First-principles data

Q: What does HSE06 give for La2FeCoO6 (R-3) (remark: doubtful: it includes the strain energy of another functional's geometry)?
A: The energy of formation is -2.66 eV per atom.

Task: estimate the HSE06 result for the neutral silicon vacancy (V<sub>Si</sub>) in CoSiTa<sub>4</sub> (P4/mcc, tetragonal) (24-atom host supercell, chemical potentials taken from the elemental phases) (remark: doubtful: it includes the strain energy of another functional's geometry).
Answer: defect formation energy 3.97 eV

Q: What does PBEsol give for a (0001)-oriented slab of Al<sub>2</sub>OTi<sub>6</sub> (approximately 9 Å thick, indexed in the ordered unit cell, with Zr on the outermost Ti sites) (remark: doubtful)?
A: The density of states within about 0.2 eV of the Fermi level is 1.092 states/eV per atom and the largest spin moment on one atom is 0.258 μB.

Q: What does LDA give for a neutral Ge interstitial in BaGaGeH (P3m1) (36-atom cell, from the pure elements) (remark: doubtful: it includes the strain energy of another functional's geometry)?
A: The defect formation energy is 2.98 eV.